First-principles data

Task: estimate the r²SCAN+rVV10 result for the reaction Mo(CO)6 → Mo(CO)5* + CO* at a full inhibitor layer of butylphosphonic acid (bound by BuPO3H2 → PC4H10O3* + ½ H2; 5.4 per nm²), less one molecule per cell, on bare W(110) (1.48 nm² cell) (remark: not checked against measurements; other bonds change too; the inhibitors move aside, over an unknown barrier; the reference layer relaxed to a lower form).
Answer: ΔE_rxn (separated reactants → adsorbed products) -0.73 eV

Task: estimate the r²SCAN+rVV10//rev-vdW-DF2 result for CH3CC(ads) → CH2CC(ads) + H(ads) on Si-terminated PtSi(011) (axes b < a < c) (remark: not checked against measurements).
Answer: ΔE_rxn (species adsorbed separately) -0.50 eV

Q: What does rev-vdW-DF2 give for the reaction NiCp(NO)* → Ni(cyclo[CCHCHCHCH])(NO)* + H* on Ni-terminated δ-Ni2Si(100) (axes b < a < c) (remark: this method puts whole depositions too far uphill)?
A: The ΔE_rxn (species adsorbed separately) is 0.84 eV.

Q: What does RPBE//rev-vdW-DF2 give for the reaction AlH2* → AlH* + H* on Al/Co-terminated CoAl(110) (remark: this method puts whole depositions too far uphill)?
A: The ΔE_rxn (species adsorbed separately) is -0.09 eV.